Computed values

[rev-vdW-DF2] chd adsorbed on Mo(110) precovered with 10.7 CO per nm², 1.12 nm² cell, chd: 1,3-cyclohexadiene: max. C-C bond length (adsorbate) = 1.54 Å